HfNBr, 2D form
functional: DFT-PBE
mean in-plane stiffness (2D Young's modulus): 143.5 N/m

GaTe, 2D form
functional: DFT-PBE
mean in-plane stiffness (2D Young's modulus): 54.14 N/m

PtS2, 2D form
functional: PET-OMat-S (machine-learned potential)
mean in-plane stiffness (2D Young's modulus): 70.85 N/m

GaSe, 2D form
functional: DFT-PBEsol
mean in-plane stiffness (2D Young's modulus): 71.18 N/m

VTe2, 2D form
functional: DFT-PBE
mean in-plane stiffness (2D Young's modulus): 54.46 N/m
largest local spin magnetic moment μ_spin: 0.994 μB

GeBi2S4, 2D form
functional: DFT-PBEsol
mean in-plane stiffness (2D Young's modulus): 85.73 N/m

SnCdO2, 2D form
functional: PET-OMat-S (machine-learned potential)
mean in-plane stiffness (2D Young's modulus): 27.77 N/m

Bi4SSe2Te3, sheet
functional: PET-OMAD-S (machine-learned potential)
mean in-plane stiffness (2D Young's modulus): 49.81 N/m

WSe2, 2D form
functional: CHGNet 0.3.0 (machine-learned potential)
mean in-plane stiffness (2D Young's modulus): 71.08 N/m

ordered AlTe0.5Se0.5, 2D form
functional: PET-OMAD-S (machine-learned potential)
mean in-plane stiffness (2D Young's modulus): 56.27 N/m

BiSbSTe2, 2D form
functional: DFT-PBEsol
mean in-plane stiffness (2D Young's modulus): 51.81 N/m

ordered In0.5Ga0.5Se, 2D form
functional: MACE-MPA-0+D3(BJ) (machine-learned potential)
mean in-plane stiffness (2D Young's modulus): 57.09 N/m

ordered AlSe0.5S0.5, 2D form
functional: PBE+D4
mean in-plane stiffness (2D Young's modulus): 79.21 N/m

Sb2Te3, 2D form
functional: PET-MAD-S 1.6 (machine-learned potential)
mean in-plane stiffness (2D Young's modulus): 44.35 N/m

WS2, sheet
functional: DFT-PBE
mean in-plane stiffness (2D Young's modulus): 142.4 N/m

MoS2, 2D form
functional: DFT-PBE
mean in-plane stiffness (2D Young's modulus): 125.0 N/m

InGaSSe, sheet
functional: PET-MAD-S 1.6 (machine-learned potential)
mean in-plane stiffness (2D Young's modulus): 60.85 N/m

PtSe2, sheet
functional: DFT-PBEsol
mean in-plane stiffness (2D Young's modulus): 67.75 N/m

PbBr2, 2D form
functional: DFT-PBE
mean in-plane stiffness (2D Young's modulus): 14.37 N/m

HfSTe, 2D form
functional: DFT (r2SCAN)
mean in-plane stiffness (2D Young's modulus): 66.84 N/m

MoTe2, sheet
functional: DFT (r2SCAN)
mean in-plane stiffness (2D Young's modulus): 81.91 N/m

HfSe2, 2D form
functional: PET-OMAD-S (machine-learned potential)
mean in-plane stiffness (2D Young's modulus): 59.73 N/m

GeI2, 2D form
functional: PET-OMat-S (machine-learned potential)
mean in-plane stiffness (2D Young's modulus): 21.16 N/m

PbTe, 2D form
functional: CHGNet 0.3.0 (machine-learned potential)
mean in-plane stiffness (2D Young's modulus): 13.50 N/m